DFT results

monoclinic HfO2, Ti on the Hf site, total spin moment of 1 μB in the -1 charge state and 2 μB in the -2 charge state by HSE06 (remark: such barriers missed their lab check, and real ones can be far lower) -> classical barrier for electron capture at charge state -1 (configuration-coordinate diagram) 0.06 eV, activation barrier for capture of an electron at charge -1, Marcus model 0.07 eV